Computed values

| Formula | Space group | Case | Method | Formation energy from the elements [eV/atom] |
|---|---|---|---|---|
| Ga2V5S8 | P-1 | no spin | r²SCAN | -0.9 |
| SrFeAsO | P4/nmm | - | r²SCAN | -1.3 |
| SrAg3GaSe4 | Pca21 | - | r²SCAN | -0.8 |
| NdAlBi2 | P6/mmm | - | r²SCAN+rVV10 | -0.6 |
| MnGeSi2N5 | P-1 | - | r²SCAN | -0.8 |
| Sr7Fe2Al2Ti4As2O17 | I4/mmm | - | r²SCAN | -3.0 |
| Li2FeGe | F-43m | - | r²SCAN | -0.1 |
| SiN2O7 | P-1 | - | r²SCAN+rVV10 | -1.0 |
| Ta3Te5 | C2/m | - | r²SCAN+rVV10 | -0.4 |
| ordered ZnGa0.5Al0.5SbSe | P21 | - | r²SCAN+rVV10 | -0.5 |
| CrRuPt4 | Pmmm | - | PBEsol | -0.1 |
| Sc2SiSe5 | P-1 | - | r²SCAN+rVV10 | -1.3 |
| ZrTiO3 | Ibca | - | r²SCAN+U | -3.3 |
| TiMnAuP | Cm | - | r²SCAN+rVV10 | -0.8 |
| Cu2RhIrRe2S8 | I-4 | - | HSE06 | -0.6 |
| NaCa5Ni4O12 | C2 | - | r²SCAN+U | -2.1 |